Simulation summary

crystal & symmetry & system & method & remark & result \\
\hline
gas-phase reaction SiCl(CH3)3 + SiF(OH)(OSiH3)2 → Si(CH3)3(OSiF(OSiH3)2) + HCl & - & second reactant: a molecular model of a silanol beside a fluoride; surface modeled: silica & PW6B95-D3(BJ)//ωB97X-D3(BJ) & not checked against measurements & enthalpy of the singlet transition state relative to the separated reactants at 298 K 99.8 kJ/mol \\
isolated H adatom on an unsupported SnO monolayer & - & - & HSE06 & such values missed their lab check & (+1/−1) defect level above the top of the valence band 2.15 eV; (+1/−1) defect level below the bottom of the conduction band 1.84 eV; position of the +1/-1 defect transition level relative to E_vac -3.95 eV \\
the gas-phase dissociation CCl3Br⁻ → CCl3 + Br⁻ & - & - & ωB97M-V//ωB97X-D3(BJ) & not checked against measurements & energy change on dissociation at 0 K 0.37 eV \\
Al3Zr & I4/mmm & site-exchange disorder, Al3Zr-type structure, Bragg-Williams order parameter 0.00, 1 for perfect order and 0 for a random alloy & PBEsol & the lattice partly rebuilt itself on relaxing; a cell changed shape, which a film might not allow & DOS at E_F 0.52 states/(eV atom); energy per atom relative to the perfect crystal 0.292 eV/atom \\
Rh & Fm-3m & Co on Rh's site next to a vacancy of Rh, in the lowest form on its migration path & RPBE & - & local magnetic moment on the solute atom 1.9 μB; total magnetization change on defect formation 2.7 μB \\
non-crystalline In2O3 & - & O atom (bonded to 3 In; 1.91 Å from the defect) at interstitial H (charge +1; as a hydroxyl; nearest metals In at 2.9 Å, In at 2.9 Å, In at 2.9 Å, In at 3.1 Å and In at 3.1 Å) & HSE06 on r2SCAN geometries & such values missed their lab check; a learned potential made the glass & ¹⁷O NMR quadrupolar coupling parameter C_Q 3.45 MHz \\
clean Pt(111) surface & - & tricarbonyl(trimethylenemethane)ruthenium adsorbed on a full inhibitor layer of acetylacetone (enol) (bound by Hacac → C5H7O2* + ½ H2; 2.4 per nm²), less one molecule per cell,, 1.67 nm² of surface per supercell & transition-state theory on optB88-vdW//r2SCAN+rVV10 & not checked against measurements; with estimated vibrations & Arrhenius activation energy of molecular desorption at 250 °C 2.08 eV; log10 of the first-order rate constant for molecular desorption in s⁻¹ at 150 °C -6.0; log10 of the first-order rate constant for molecular desorption in s⁻¹ at 250 °C -1.2; log10 of the first-order rate constant for molecular desorption in s⁻¹ at 350 °C 2.0 \\
Mn substituting for W at the coincidence interface of tetragonal WSi2(110) with Ti-terminated TiN(111) & - & substituting on the most open W site, one solute atom per 0.71 nm², matched at 4:9 surface cells, rotated by 0.2°, TiN strained by 1.2% and 0.4% & r2SCAN & not checked against measurements; an idealized interface, with no sites tried inside the TiN & energy change on moving the solute from a substitutional site in bulk WSi2 to the segregation site -0.86 eV \\
monoclinic HfO2 & P21/c & Cu on Hf's site, charge -3 & r2SCAN & such values missed their lab check & initial-state ΔE_B(O 1s) w.r.t. perfect crystal (avg. of 2 atoms at r = 3.1 Å from defect center, higher-valued of 2 site types at this r) -0.51 eV \\
SiMe2(NMe2)2 adsorbed on a free monolayer of h-BN & - & coverage 0.74 × 10¹⁴ cm⁻², molecular state & rev-vdW-DF2//r2SCAN+rVV10 & not checked against measurements & adsorption energy, defined as E(adsorbate/surface) − E(surface) − E(free adsorbate) -0.46 eV \\
clean Ru(0001) surface & - & (1,3-cyclohexadiene)(p-cymene)ruthenium adsorbed on a full inhibitor layer of bis(dimethylamino)dimethylsilane (bound by SiMe2(NMe2)2 → SiC6H17N2* + ½ H2; 1.9 per nm²), 1.57 nm² of surface per supercell & r2SCAN+rVV10 & not checked against measurements & adsorption energy for molecular (undissociated) adsorption, negative if favorable -0.78 eV \\
shorted MIM structure with nickel-terminated NiAl(001) plates and a (001)-oriented P4mm KNbO3 insulator & - & KO-terminated film of 17 cation planes, NiAl electrodes (CsCl structure) coherently strained to the film, sharp interfaces, monodomain & r2SCAN+rVV10 & not checked against measurements; a band edge is near the Fermi level in r2SCAN+rVV10, so carriers may spill into the film & E_z in the film (+z along the out-of-plane polarization) -2.8 MV/cm \\
gas-phase reaction TiCl(NMe2)3 → Ti(NMe2)3 + Cl & - & - & PBE0-D3(BJ) & - & R(Ti-Cl_LG) in the reactant, LG = leaving group 2.274 Å; total Wiberg-Mayer bond index to the leaving ligand 0.74; relaxed force constant of the breaking bond 185 N/m; QTAIM charge of the leaving ligand in the reactant -0.70 e; ΔE_elec for dissociation into unrelaxed fragments 514 kJ/mol \\
gaseous (SiCl3)2O⁻ & - & doublet, anion of: hexachlorodisiloxane & ωB97X-D3(BJ) & - & lowest Cl Hirshfeld atomic charge -0.31 e; highest q_Hirshfeld among the Cl atoms -0.13 e; lowest Si Hirshfeld atomic charge 0.23 e; highest q_Hirshfeld among the Si atoms 0.40 e; O partial atomic charge (Hirshfeld) -0.38 e; lowest Hirshfeld atomic spin density among the Cl atoms 0.00 \\
dissociative attachment process e + NCl2 → Cl⁻ + NCl in the gas phase & - & - & PBE0-D3(BJ)//ωB97X-D3(BJ) & not checked against measurements & thermochemical reaction threshold ΔE(0 K) -1.53 eV \\
Sb in place of one W atom 3.1 Å below the W(100) surface & - & - & RPBE on rescaled rev-vdW-DF2 geometries & the same calculation in rev-vdW-DF2 missed its lab check on pure metals & substitutional impurity formation energy (μ_Sb set by gaseous SbH3 minus 3/2 H2, μ_W by bulk solid W) 1.10 eV; ΔE_seg (this site minus the equivalent site at 4.6 Å depth) -0.49 eV \\
gaseous Mn(EtCp)2 & - & name: bis(ethylcyclopentadienyl)manganese & ωB97M-V//ωB97X-D3(BJ) & a ground state's spin is unsure & E(cation, optimized) − E(cation, neutral geometry) -0.01 eV; energy of the relaxed anion relative to the anion at the neutral geometry -0.12 eV \\
GaMe3 adsorbed on Si(100)-(2×1), with one NH2 and one H on each dimer, and every NH2 on the same side of the row & - & coverage 0.85 × 10¹⁴ cm⁻², molecular state & RPBE-D3//r2SCAN+rVV10 & not checked against measurements & adsorption energy, defined as E(adsorbate/surface) − E(surface) − E(free adsorbate) -0.84 eV \\
amorphous phase of In-Ga-Zn-O with 2:2:1 cation stoichiometry & - & Ga atom (bonded to 4 O; 2.43 Å from the defect) at interstitial H (charge -1; as a hydroxyl; nearest metals Zn at 2.3 Å, Ga at 2.4 Å, Ga at 2.4 Å, In at 2.8 Å and In at 2.9 Å) & r2SCAN & not checked against measurements; a learned potential made the glass; it may ionize in a larger cell; metals trap two of the electrons, and in HSE06 such forms are almost never as stable as charge +1; without the cell's charged background, about 0.2 eV higher per unit of positive charge; with the core hole its sign may differ & ΔE_B(Ga 1s, initial state) with respect to the pristine-film Ga average -0.07 eV; initial-state Ga 1s core-level binding energy shift relative to the same atom in the defect-free structure -0.42 eV \\
monoclinic ZrO2 & P21/c & Cl on O's site, charge 0, spin 1/2, on the O site with 3 Zr at a mean 2.09 Å, about C1 symmetry, nucleus: Zr with 7 O at 2.06 to 2.28 Å, 3.12 Å from the atom with the most spin & DD-PBE0 on HSE06 geometries & - & Voronoi spin population of the atom 0.170 electrons \\
an isolated pair of neutral H and Sn atoms & - & lowest electronic state found, relative to the separate atoms & scalar-relativistic PBE0 & not checked against measurements & interaction energy ΔE_int at 0.6 Å 67.34 eV; interaction energy ΔE_int at 0.7 Å 41.16 eV; interaction energy ΔE_int at 0.8 Å 25.74 eV; interaction energy ΔE_int at 0.9 Å 15.70 eV; interaction energy ΔE_int at 1 Å 9.089 eV; interaction energy ΔE_int at 1.1 Å 4.704 eV \\
magnesium–krypton neutral-atom pair in isolation & - & lowest state found, referenced to the free atoms & scalar-relativistic r2SCAN & not checked against measurements & interaction energy ΔE_int at 1.8 Å 5.795 eV; interaction energy ΔE_int at 2 Å 3.138 eV; interaction energy ΔE_int at 2.2 Å 1.806 eV; interaction energy ΔE_int at 2.4 Å 1.097 eV; interaction energy ΔE_int at 2.6 Å 0.691 eV; interaction energy ΔE_int at 2.8 Å 0.442 eV \\
reaction Ti(C6H6)* → Ti(cyclo[CCHCHCHCHCH])* + H* on Si-terminated TiSi(210) (axes b < c < a) & - & - & r2SCAN+rVV10//rev-vdW-DF2 & this method puts whole depositions too far uphill & reaction energy with each species adsorbed separately -0.05 eV \\
quartz (SiO2) & P3221 & silicon self-interstitial (Si_i), net spin moment: 0 μB for charge +2, 1 μB for charge +1, metastable defect configuration for charge +1 & HISS & such values missed their lab check & vertical transition energy for radiative electron capture, initial charge state +2 1.35 eV; E_abs for electron photoemission to the conduction band from q = +1 (vertical) 4.82 eV; vertical optical emission energy, defect to valence band, charge +1 before capture 4.15 eV; E_opt (vertical), hole photoionization to the valence band from charge +2 7.62 eV \\